Calculated properties

Task: estimate the PBE0@PBE result for ordered Ge0.5Si0.5O2 [I-4, no. 82].
Answer: calculated minimum direct energy gap 7.355 eV